Simulation summary

Formula, Space group, experiment, Method, Result
Li2MnO2, "I2_12_12_1, no. 24", -, HSE06, computed Eg (direct) 3.74 eV; density ρ 3.29 g/cm³
gamma-AgI, -, "band gap = 2.8 eV (zincblende), density = 5.69 g/cm³ (miersite, cubic, 298 K, X-ray cell volume)", HSE06, computed Eg (direct) 2.51 eV; density ρ 5.36 g/cm³
CsVCl3, "P6_3/mmc, no. 194", -, HSE06, computed Eg (direct) 4.42 eV
PbSn3O8, "Pmmm, no. 47", -, r²SCAN+rVV10, computed Eg (direct) 0.93 eV